First-principles data

According to GGA-PBEsol, orthorhombic Ti<sub>2</sub>TaPd<sub>3</sub>Ge<sub>3</sub> [Amm2] has a V/N of 15.3 A^3/atom.
According to PBE+D3(BJ), 4Hb-TaSe<sub>2</sub> [P6<sub>3</sub>/mmc] has an electronic density of states near the Fermi level (within about 0.4 eV) of 0.531 states/eV per atom.
At the DFT-LDA level, rhombohedral ordered W<sub>0.25</sub>Mo<sub>0.75</sub>(0001) surface [R-3m] (3.7 Å film) shows a work function φ of 3.93 eV.
At the DFT-LDA level, rhombohedral Fe<sub>2</sub>O<sub>3</sub> [R-3c] shows a net spin moment of 0.40 μB per atom. When it is measured, the saturation moment per atom is 0.002 μB (α (hematite), in a saturating field, along perpendicular to [111], weak ferromagnetic moment of canted antiferromagnet).